Simulation summary

compound & symmetry & case & theory & remark & result \\
\hline
bare silicon (001) wafer surface, 2×1 reconstructed & - & neutral Ge atom on Si's site, 2.36 nm² supercell & r2SCAN+rVV10 & this method missed its lab check & segregation energy from the ninth atomic layer to the top atomic layer (negative if favourable) -0.34 eV; segregation energy from the ninth atomic layer to the second atomic layer (negative if favourable) -0.01 eV; segregation energy from the ninth atomic layer to the third atomic layer (between the dimer rows) (negative if favourable) -0.04 eV; segregation energy from the ninth atomic layer to the third atomic layer (under a dimer row) (negative if favourable) 0.03 eV; segregation energy from the ninth atomic layer to the fourth atomic layer (between the dimer rows) (negative if favourable) -0.04 eV; segregation energy from the ninth atomic layer to the fourth atomic layer (under a dimer row) (negative if favourable) 0.02 eV \\
gaseous LuH3 & - & name: lutetium trihydride & ωB97X-D3(BJ) & - & zero-point energy 0.364 eV \\
Mo(C6H6)(NH2)(ads) on β-Mo2N(001) (Mo/N-term.) & - & - & rev-vdW-DF2 & - & net Bader charge on the adsorbate -0.23 e; work function change on adsorption (one adsorbate per 1.08 nm²) -0.59 eV; highest harmonic wavenumber of the adsorbate 3402 cm-1 \\
CH3C(C)CHC(CH3)CH2O(a) → CH3C(C)CHC(CH3)CHO(a) + H(a) on the Ru(10-11) facet & - & - & harmonic transition-state theory on rev-vdW-DF2 & this method missed its lab check on barriers & log10 of the forward rate constant in s⁻¹ (200 °C) 8.7; log10 of the forward rate constant in s⁻¹ (300 °C) 9.6; log10 of the forward rate constant in s⁻¹ (400 °C) 10.2; log10 of the backward rate constant in s⁻¹ (300 °C, per site at unit coverages) 1.1 \\
hydroxylated monoclinic ZrO2(001), with 7.5 bridging OH per nm² & - & reaction O-H* + Zr(NMe2)4 → O-Zr(NMe2)3* + HNMe2 (first ligand exchange), 1.07 nm² cell & ωB97M-V//r2SCAN+rVV10 & not checked against measurements; crowded by its periodic images & adsorption energy before reaction (negative if bound) -2.67 eV \\
surface reaction CCN_ads → CN_ads + C_ads over Ir(211) & - & - & harmonic transition-state theory on rev-vdW-DF2 & this method missed its lab check on barriers & log10 of the forward rate constant in s⁻¹ (200 °C) 3.3; log10 of the forward rate constant in s⁻¹ (300 °C) 5.0; log10 of the forward rate constant in s⁻¹ (400 °C) 6.2; log10 of the backward rate constant in s⁻¹ (300 °C, per site at unit coverages) -0.2 \\
cubic In3AlAs4 & P-43m & Mo_Al defect, ordered structure, atoms exchanged with the bulk elements & rev-vdW-DF2 with HSE06 band edges & not checked against measurements & formation energy with Fermi level in mid gap 2.75 eV; most stable charge with Fermi level in mid gap 1 e \\
interstitial H in a stack of monoclinic ZrO2(010) between TiN(001) electrodes & - & 3.6 Å inside the electrode from interface 2, 9.2×10¹³ per cm² & LAK & one site in one model; the oxide holds a little charge at the Fermi level; only its sign was checked against measurements & shift of the electron barrier (positive if the effective work function rises) 0.03 eV \\
pristine (100) surface of TiN & - & reaction Mo(NMe2)4 → C8H23MoN4* + H* (by C-H scission, on the surface's metal atoms; Mo(NMe2)4 = tetrakis(dimethylamido)molybdenum) at a full inhibitor layer of aniline (bound by aniline → C6H6N* + ½ H2; 4.5 per nm²), 1.78 nm² supercell, gas pressure 10 Pa & transition-state theory on rev-vdW-DF2//r2SCAN+rVV10 & not checked against measurements; from a constrained structure, not a true saddle; its electronic state is in doubt; the inhibitors move aside, over an unknown barrier; with estimated vibrations & log10 of the rate constant of the reaction from the adsorbed state in s⁻¹ (250 °C) -34.3 \\
methylated a-SiO2 representing SiOCH, with surface densities of 2.8 nm⁻² for Si-CH3 and 1.4 nm⁻² for OH & - & hexafluoroacetylacetone (enol) adsorbed, 1.45 nm² supercell, gas pressure 10 Pa & transition-state theory on HSE06-D3(BJ)//r2SCAN+rVV10 & not checked against measurements; one patch of a glass that a learned potential made; the slab may have a lower form & log10 of the equilibrium fractional coverage by the intact molecule, ignoring reactions (250 °C) -7.6 \\
C-type Y2O3 & - & v_Y-mediated Ge_Y diffusion, path: the lowest for long-range travel, charge -2 & DFT-r2SCAN & a rival form or path lies close; not checked against measurements & lowest principal value of the saddle's elastic dipole less the ground state's orientation average (positive if it expands the crystal) -9.9 eV; middle principal value of the saddle's elastic dipole less the ground state's orientation average (positive if it expands the crystal) -1.1 eV; highest principal value of the saddle's elastic dipole less the ground state's orientation average (positive if it expands the crystal) 5.4 eV \\
the reaction Co(NO)* → Co* + NO* on Si-terminated CoSi2(111) & - & - & harmonic transition-state theory on r2SCAN+rVV10//rev-vdW-DF2 & the same calculation in rev-vdW-DF2 missed its lab check on barriers; an earlier saddle may be higher & log10 of the forward rate constant in s⁻¹ (200 °C) -2.1; log10 of the forward rate constant in s⁻¹ (300 °C) 0.4; log10 of the forward rate constant in s⁻¹ (400 °C) 2.1; log10 of the backward rate constant in s⁻¹ (300 °C, per site at unit coverages) 9.0 \\
clean (111) surface of copper & - & reaction [C4H9S]* + HfCpCl3 → Cl* + [C4H9S]Hf(C5H5)Cl2 (HfCpCl3 = trichloro(cyclopentadienyl)hafnium) at a full inhibitor layer of butanethiol (bound by BuSH → C4H9S* + ½ H2; 6.1 per nm²), less one molecule per cell,, 1.48 nm² supercell, gas pressure 10 Pa & transition-state theory on r2SCAN+rVV10 & not checked against measurements; from a constrained structure, not a true saddle; the top may be a constrained point on the way into the layer; with estimated vibrations & log10 of the net rate per site in s⁻¹, ignoring competing reactions (150 °C) -16.7; log10 of the net rate per site in s⁻¹, ignoring competing reactions (250 °C) -13.7; log10 of the net rate per site in s⁻¹, ignoring competing reactions (350 °C) -11.7 \\
neutral Li atom interacting with a neutral Mg atom in vacuum & - & head-on approach along the lowest potential curve found, at the stated c.m. energy & scalar-relativistic PBE0 & not checked against measurements & distance of closest approach (at 1000 eV) 0.1891 Å; distance of closest approach (at 3000 eV) 0.0979 Å \\
(Sn_Ga + H) near the a-SiO2/a-InGaZnO4 interface (model 2) & - & within non-crystalline InGaZnO4, 3.9 Å from interface no. 1 & DFT-HSE06 & one site in one model; not checked against measurements & binding energy (positive if bound) relative to interstitial H 5.0 Å into the amorphous InGaZnO4 (Fermi level at the VBM of amorphous InGaZnO4) 0.19 eV; binding energy (positive if bound) relative to interstitial H 5.0 Å into the amorphous InGaZnO4 (Fermi level at mid-gap of amorphous InGaZnO4) 0.19 eV; binding energy (positive if bound) relative to interstitial H 5.0 Å into the amorphous InGaZnO4 (Fermi level at the CBM of amorphous InGaZnO4) 0.19 eV \\
surface reaction SiO(ads) → O(ads) + Si(ads) on Si-terminated t-MoSi2(112), t = tetragonal & - & - & harmonic transition-state theory on RPBE//rev-vdW-DF2 & - & log10 of the backward rate constant in s⁻¹ (300 °C, per site at unit coverages) 6.0; log10 of the reaction probability per collision from the gas (300 °C) 0.0 \\